Computed values

Q: What does r2SCAN meta-GGA give for Cl diffusion along the coincidence interface of Ir(111) with bcc Ta(110) (matched at 6:5 surface cells, rotated by 19.5°, Ta strained by 0.8% and -1.3%) (remark: this method missed its lab check; an idealized interface; metastable, as the host can rebuild around the defect)?
A: The substitutional chlorine–iridium vacancy pair energy relative to the most stable chlorine state there is 0.00 eV.